HSE06+SOC gives the junction between In0.625Ga0.375As and In0.3125Al0.6875As, coherently strained to (001)-oriented In0.375Al0.625As a conduction-band offset (second layer minus the first layer) of 0.872 eV, a valence-band offset (first layer minus the second layer) of 0.405 eV, a calculated band gap E_g of the first layer of 0.557 eV and a calculated band gap E_g of the second layer of 1.83 eV. HSE06+SOC predicts that Si0.125Ge0.875/Si0.84375Ge0.15625 on Si0.5Ge0.5(001) has a conduction-band offset (second layer minus the first layer) of -0.513 eV, a valence-band offset (first layer minus the second layer) of 0.585 eV, a calculated band gap E_g of the first layer of 0.777 eV and a calculated band gap E_g of the second layer of 0.849 eV.